We ran r2SCAN ΔSCF on r2SCAN+rVV10 geometries on a surface Zn atom (bonded to 3 O, and to O of the adsorbate; 1.4 Å below the adsorbate-free surface's top heavy atom; one of 2 alike) beside intact adsorbed Mo(CO)6 on hydroxylated wurtzite ZnO(0001), with 5.6 bridging OH per nm² (coverage 0.92 per nm²) (remark: its lab check passed, but had no case like this; the slab has an unscreened polarization field; the slab's own field lowers the top's lines by roughly 0.2 eV against the substrate's; its calibration, in a metal, may not carry over; a bond of the surface opens) and found that its BE(Zn 2p3/2) relative to E_vac of the surface prior to adsorption (single-line experimental calibration) is 1024.29 eV.